Simulation summary

| Crystal | Space group | Functional | Result |
|---|---|---|---|
| monoclinic InCu3O6 | P2/m, No. 10 | r²SCAN | density 5.65 g/cm³; energy above competing phases 119 meV/atom; cohesive energy 3.93 eV/atom |
| MoCuO4-III | - | r²SCAN | density 5.56 g/cm³; energy above competing phases -8 meV/atom; cohesive energy 5.11 eV/atom |
| rhombohedral NbSc3N4 | R-3m, No. 166 | r²SCAN | density 5.34 g/cm³; energy above competing phases -1 meV/atom; cohesive energy 6.74 eV/atom; states at Fermi level 0.06 per eV per atom |
| orthorhombic CuPdMg | Pnma, No. 62 | r²SCAN | density 7.44 g/cm³; cohesive energy 3.60 eV/atom; states at Fermi level 0.307 per eV per atom |
| orthorhombic Cu4BaN2 | Cmmm, No. 65 | r²SCAN | density 6.11 g/cm³; energy above competing phases 197 meV/atom; cohesive energy 3.98 eV/atom; states at Fermi level 0.14 per eV per atom |
| KAl2TaO6 | C2/m | r²SCAN | density 5.64 g/cm³; energy above competing phases 40 meV/atom; cohesive energy 6.38 eV/atom |
| rhombohedral PdGeAs2 | R-3, No. 148 | r2SCAN+rVV10 | density 7.29 g/cm³; energy above competing phases 114 meV/atom; cohesive energy 3.81 eV/atom; states at Fermi level 0.61 per eV per atom |
| ThFe2GeC | Cmcm | r²SCAN | density 9.21 g/cm³; energy above competing phases -9 meV/atom; cohesive energy 5.73 eV/atom; states at Fermi level 0.11 per eV per atom |